We ran r2SCAN meta-GGA on V3Sn (#223) and found that its lowest zone-centre optical mode frequency is 99 1/cm and its maximum zone-center phonon frequency without the nonanalytic correction is 252 1/cm.
When LaMgCo2 (#51) is calculated with r2SCAN meta-GGA, the lowest zone-centre optical mode frequency is -74 1/cm and the maximum zone-center phonon frequency without the nonanalytic correction is 249 1/cm.
When VCr3Al2 (#99) is calculated with r2SCAN meta-GGA, the lowest zone-centre optical mode frequency is 158 1/cm and the maximum zone-center phonon frequency without the nonanalytic correction is 340 1/cm.
When Co4Rh5Pt (#38) is calculated with r2SCAN meta-GGA, the lowest zone-centre optical mode frequency is 101 1/cm and the maximum zone-center phonon frequency without the nonanalytic correction is 246 1/cm.
We ran r2SCAN meta-GGA on ThFe2GeC (#63) and found that its lowest zone-centre optical mode frequency is 87 1/cm and its maximum zone-center phonon frequency without the nonanalytic correction is 731 1/cm.
We ran r2SCAN meta-GGA on Mo3Fe (#223) and found that its lowest zone-centre optical mode frequency is 143 1/cm and its maximum zone-center phonon frequency without the nonanalytic correction is 294 1/cm.
When NaSc5Ti2VN9 (#156) is calculated with r2SCAN meta-GGA, the lowest zone-centre optical mode frequency is 65 1/cm and the maximum zone-center phonon frequency without the nonanalytic correction is 693 1/cm.
We ran r2SCAN meta-GGA on TiVN2 (#15) and found that its lowest zone-centre optical mode frequency is 147 1/cm and its maximum zone-center phonon frequency without the nonanalytic correction is 617 1/cm.
We ran r2SCAN meta-GGA on ScTi4Mn2 (#139) and found that its lowest zone-centre optical mode frequency is 81 1/cm and its maximum zone-center phonon frequency without the nonanalytic correction is 262 1/cm.
We ran r2SCAN meta-GGA on Ti4Mn6AlGe (#164) and found that its lowest zone-centre optical mode frequency is 125 1/cm and its maximum zone-center phonon frequency without the nonanalytic correction is 444 1/cm.
We ran r2SCAN+rVV10 on Mg2(BO3)(OH) (#4) and found that its lowest zone-centre optical mode frequency is 95 1/cm and its top of the phonon spectrum at Γ with the LO–TO correction applied is 3588 1/cm.
When Ta2MoFe6 (#166) is calculated with r2SCAN meta-GGA, the lowest zone-centre optical mode frequency is 75 1/cm and the maximum zone-center phonon frequency without the nonanalytic correction is 408 1/cm.
When Hf3Ti2Co2Pd13 (#123) is calculated with r2SCAN meta-GGA, the lowest zone-centre optical mode frequency is 49 1/cm and the maximum zone-center phonon frequency without the nonanalytic correction is 276 1/cm.
We ran r2SCAN meta-GGA on Ca2Mg7Tc(CN2)10 (#164) and found that its lowest zone-centre optical mode frequency is 9 1/cm and its maximum zone-center phonon frequency without the nonanalytic correction is 2282 1/cm.
We ran r2SCAN meta-GGA on Li2CoN (#71) and found that its lowest zone-centre optical mode frequency is 258 1/cm and its maximum zone-center phonon frequency without the nonanalytic correction is 901 1/cm.
We ran r2SCAN meta-GGA on cubic perovskite BaMoO3 (#221) and found that its lowest zone-centre optical mode frequency is 143 1/cm and its maximum zone-center phonon frequency without the nonanalytic correction is 515 1/cm.